[DD-PBE0 on HSE06 geometries] monoclinic HfO2, Cu(i)–N(O) center, charge -1, spin 1/2, on the O site with 4 Hf at a mean 2.20 Å, about C1 symmetry, nucleus: Hf with 7 O at 2.09 to 2.24 Å and 1 Cu at 2.72 Å, 2.72 Å from the atom with the most spin (remark: this charge is never the stable one): net spin on the atom (in its Voronoi cell) = 0.106 electrons
[r²SCAN on HSE06 geometries] 4H-SiC in P63mc, Tc on Si's site, 4H polytype, charge +1, spin 1, on the quasi-cubic site of Si, about C3v symmetry, nucleus: C with 4 Si at 1.87 to 1.89 Å, 4.38 Å from the atom with the most spin, mean of 6 alike: net spin on the atom (in its Voronoi cell) = 0.004 electrons
[PBEsol on HSE06 geometries] diamond cubic Si in Fd-3m, Au on Si's site next to Ge on Si's site, charge +1, spin 1, about Cs symmetry, nucleus: Si with 4 Si at 2.35 to 2.36 Å, 5.94 Å from the atom with the most spin, mean of 4 alike (remark: the ground state is unsure): net spin on the atom (in its Voronoi cell) = 0.032 electrons
[DD-PBE0 on HSE06 geometries] diamond-cubic Ge, N(Ge)–C(Ge) center, at the measured lattice, charge 0, spin 1/2, about C3v symmetry, nucleus: Ge with 1 C at 1.99 Å and 3 Ge at 2.47 to 2.50 Å, 1.99 Å from the atom with the most spin, mean of 3 alike: net spin on the atom (in its Voronoi cell) = -0.001 electrons
[HSE06 hybrid DFT] ordered Hf0.5Zr0.5O2 in Pc, Y(Zr)–W(Hf) center, polar orthorhombic phase, Hf and Zr in alternate (001) planes, charge -1, spin 1, about C1 symmetry, nucleus: Y with 8 O at 2.18 to 3.06 Å, part of the defect, 3.74 Å from the atom with the most spin: net spin on the atom (in its Voronoi cell) = 0.004 electrons, net p spin on the atom (in its PAW sphere) = 0.001 electrons, net d spin on the atom (in its PAW sphere) = 0.004 electrons
[r²SCAN on HSE06 geometries] zinc-blende GaP in F-43m, Ti(Ga), charge -1, spin 1, about Td symmetry, nucleus: Ga with 4 P at 2.35 to 2.36 Å, 7.72 Å from the atom with the most spin, mean of 12 alike: net spin on the atom (in its Voronoi cell) = 0.001 electrons